G0W0 from r2SCAN run on ZrSnO3 (R-3), start: r²SCAN, carriers: holes finished: hole mass by G0W0, in the lightest direction = 0.54 mₑ, hole mass by G0W0, in the heaviest direction = 0.57 mₑ, assured density-of-states mass of the holes by G0W0 = 0.55 mₑ, complexity factor of the holes by G0W0 = 1.0, assured complexity factor of the holes by G0W0 = 1.0